Calculated properties

| compound | space group | case | functional | remark | result |
|---|---|---|---|---|---|
| gas-phase reaction LaMe3 + NH3 → LaMe2(NH2) + CH4 | - | - | ωB97M-V//PBE0-D3(BJ) | not checked against measurements; the reactants first form a complex; the barrier from the reactants' complex may be much higher | activation enthalpy at 298 K (one step, from separated reactants) -42.9 kJ/mol; Gibbs energy of activation at 298 K and 1 bar (one step, from separated reactants) 1 kJ/mol; Gibbs energy of activation at 500 K and 1 bar (one step, from separated reactants) 31 kJ/mol; Gibbs energy of activation at 700 K and 1 bar (one step, from separated reactants) 61 kJ/mol |
| CNH2* → CNH* + H* on Ni/Si-terminated NiSi(111) | - | - | harmonic transition-state theory on rev-vdW-DF2 | this method missed its lab check on barriers | log10 of the forward rate constant in s⁻¹ (200 °C) 6.7; log10 of the forward rate constant in s⁻¹ (300 °C) 7.8; log10 of the forward rate constant in s⁻¹ (400 °C) 8.7; log10 of the backward rate constant in s⁻¹ (300 °C, per site at unit coverages) 4.1 |
| a 6-atom Ta cluster on Mo(110) | - | unreacted with the surface | PBEsol | the same calculation in r2SCAN+rVV10 missed its lab check | energy of the heaped or upright form less the flat-lying form 1.31 eV |
| formation of the Nb(OH)2⁻ product ion from gas-phase Nb(OH)3⁻ by OH loss | - | - | ωB97M-V//ωB97X-D3(BJ) | not checked against measurements | dissociation energy at 0 K 4.38 eV |
| O interstitial defect in amorphous InGaZnO4, cooling rate = 270 K/ps | - | at a site where it rests at charge 0 as a peroxide ion, with O bonded to Zn at 2.00 Å, In at 2.07 Å, Ga at 2.30 Å, and O bonded to Ga at 1.95 Å, In at 2.31 Å, In at 2.56 Å | r²SCAN | a learned potential made the glass; not checked against measurements, and a related check on crystals missed; a single hole may be bound too weakly; one site in one model; includes a lasting rearrangement of the glass | transition level below conduction band (-1/-2) 1.06 eV; transition level above valence band (-1/-2) 0.42 eV |
| diamond (carbon) | - | (V(C) + H(i)) complex, most stable configuration of each charge state | r²SCAN | - | lowest principal value of the elastic dipole (positive if it expands the crystal) (charge 0) 1.8 eV; middle principal value of the elastic dipole (positive if it expands the crystal) (charge 0) 7.6 eV; highest principal value of the elastic dipole (positive if it expands the crystal) (charge 0) 11.3 eV |
| Ti(cyclo[CCHCHCHCHCH])(C6H6) adsorbed on Si-terminated C49-TiSi2(021) (axes a < c < b) | - | - | RPBE//rev-vdW-DF2 | the same calculation in rev-vdW-DF2 missed its lab check | formation energy (against Ti(s), CH4(g) and H2(g)) 14.12 eV |
| silicon (100) surface, 2×1 dimer reconstruction, with one hydrogen atom on each dimer atom | - | Si3H8 adsorbed, A = 1.18 nm² per cell | HSE06-D3(BJ)//r2SCAN+rVV10 | not checked against measurements | molecular adsorption energy (negative if bound) -0.67 eV |
| the gas-phase dissociative ionization e⁻ + SnH2(OMe)2 → SnH2(OMe) + OCH3⁺ (rearranged) + 2 e⁻ | - | - | ωB97M-V//ωB97X-D3(BJ) | not checked against measurements | thermochemical threshold energy at 0 K 10.47 eV |
| reaction BBrI(g) + e⁻ → BI⁺(g) + Br(g) + 2e⁻ | - | - | ωB97M-V//ωB97X-D3(BJ) | not checked against measurements | thermochemical threshold energy at 0 K 12.09 eV |
| hydrogen-covered germanium (001)-2×1 surface with its in-plane lattice parameter changed by −3.0% | - | reaction H* + H* → H2(g) (recombinative desorption; both atoms leave one Ge atom) with both atoms from the first of two neighbouring top atoms that aren't dimerised (GeH-H and GeH-H), A = 2.41 nm² per surface cell | ωB97M-V//r2SCAN+rVV10 with a CCSD(T) cluster correction | r2SCAN+rVV10 missed its lab check on barriers | activation barrier 1.83 eV; reverse barrier (from the adsorbed products) 0.58 eV |
| gaseous AlCpMe2 | - | name: (cyclopentadienyl)dimethylaluminium | r2SCAN-D4//ωB97X-D3(BJ) | not checked against measurements; the ion is at best metastable | adiabatic electron affinity (the anion is rearranged) 0.13 eV; anion vertical detachment energy (the anion is rearranged) 1.19 eV |
| Cu(CH3N(CH3)CHCH(CH3)O)(dmap) + H2 product channel of the gas-phase Cu(dmap)2 + H reaction | - | dmap: 1-dimethylamino-2-propoxide | transition-state theory with Eckart tunneling on ωB97M-V//ωB97X-D3(BJ) | not checked against measurements | log10 of the reaction probability per collision (100 °C, high-pressure limit) -6.0; log10 of the reaction probability per collision (200 °C, high-pressure limit) -5.2; log10 of the reaction probability per collision (300 °C, high-pressure limit) -4.7; log10 of the reaction probability per collision (400 °C, high-pressure limit) -4.3 |
| isolated Rh adatom on Rh(111) with in-surface Al at a concentration of 1/4 ML | - | - | r2SCAN+rVV10 | not checked against measurements; the slab's magnetism may be an artefact; the added element's arrangement is assumed | hopping diffusion barrier in the easiest direction 0.317 eV |
| bare silicon (001) wafer surface, 2×1 reconstructed | - | reaction SiH3Cl(g) → SiH2Cl* + H* (dissociative adsorption) at the two atoms of one dimer (bare Ge and bare Ge), A = 2.36 nm² per surface cell | r2SCAN+rVV10 | this method missed its lab check on barriers | activation barrier (from the adsorbed state) 0.48 eV; transition-state energy (relative to the separated reactants) 0.02 eV; reverse barrier 1.74 eV; overall barrier (largest rise from any state to a later one) 0.48 eV |
| rearranged form of amorphous Si3N4 with F and NH, after replacing 5.2 N per nm² by 3 F each | - | removal of one surface atom as SiF4(g), surface area of 1.16 nm² per cell | rev-vdW-DF2//r2SCAN+rVV10 | not checked against measurements; a rebuilt layer, which a real surface needn't reach; an upper bound; one patch of a glass that a learned potential made | removal energy (at the easiest site found, with any ligands taken from the surface) 0.20 eV |
| antipolar Pbca polymorph of HfO2 containing 12.5% niobium in its cation sublattice and 6.25% nitrogen in its anion sublattice | - | zero stress, one Hf28Nb4O60N4 special quasirandom structure (SQS) | r2SCAN+rVV10 | - | volume per cation site 32.66 Å³ |
| Al6Re | Cmcm | Al vacancy | r2SCAN + transition-state theory with r2SCAN vibrations | this method missed its lab check on diffusion in compounds | log10 of the defect's own diffusion coefficient in cm²/s at 300 °C (along a) -9.3 |
| Ge dangling bond (backed by two Ge and one O) with added OH near the interface of HfO2 on Ge(001) | - | interface 2 (lower Ge(001) face in contact with HfO2), 0.3 Å into the Ge | HISS | one site in one model; the site was built around H, so may be tight; a lower structure may be missing; the passivant also bonds to other atoms; includes a wider rearrangement of the stack; not checked against measurements | passivation reaction energy (negative if exothermic) exchanging atoms with O2 molecules and H2 molecules (Fermi level at mid-gap of Ge) -3.67 eV; passivation reaction energy (negative if exothermic) from H2O, releasing 1/2 H2 (Fermi level at mid-gap of Ge) -0.91 eV |
| H-covered GaN(0001), strained by +3.0% in its plane | - | reaction H* + H* → H2(g) (recombinative desorption) at two neighbouring top atoms (Ga-H and Ga-H), H coverage of 3/4 monolayer, surface supercell of 1.11 nm² | HSE06-D3(BJ)//r2SCAN+rVV10 | r2SCAN+rVV10 missed its lab check on barriers | activation barrier 2.59 eV; reverse barrier (from the adsorbed products) 0.31 eV |
| an isolated pair of neutral Li and Si atoms | - | lowest electronic state found | scalar-relativistic r2SCAN | - | highest occupied orbital energy (2 Å apart) -4.35 eV |
| MoSi2(s) formation via Mo(CO)6(g) + 4 SiH3Cl(g) → MoSi2(s) + 2 SiCl2(g) + 6 CO(g) + 6 H2(g) | - | - | r2SCAN+rVV10//rev-vdW-DF2 | this method missed its lab check, putting depositions too far uphill | electronic reaction energy 6.75 eV; reaction free energy with each gas at 1 bar (200 °C) 0.60 eV; reaction free energy with each gas at 1 bar (300 °C) -0.55 eV; reaction free energy with each gas at 1 bar (400 °C) -1.70 eV |
| Al in place of Hf paired with a vacancy of O at the 180° domain wall on (010) in polar orthorhombic (Pca21) HfO2 | - | with the tetragonal pattern reversed and the polar layers in register, which is locally Pbca, charge +1, defect at (0, 0, 0) and (0.25, -0.25, 0.25) of the non-polar parent's cell, 3-fold O site, one defect per 53 Å² of wall, wall moving with oxygen staying in its cation tetrahedron | r2SCAN+rVV10 | not checked against measurements; the top may be too high, as the path runs back on itself; uncorrected for its images' field, which can attract the wall | barrier for the wall to step through the defect (easier direction) 1.196 eV; barrier for the wall to step through the defect (harder direction) 1.393 eV; highest overall climb for the wall to pass the defect (easier direction) 2.124 eV; highest overall climb for the wall to pass the defect (harder direction) 2.454 eV |
| perovskite-type SrTiO3 in which calcium replaces 4 of the strontium atoms in 8 formula units | - | one quasi-random cell, (110) film at 0% biaxial strain, space group Pm | LDA | not checked against measurements; for one orientation of the dopants | mean in-plane stress (positive if tensile) 0.5 GPa |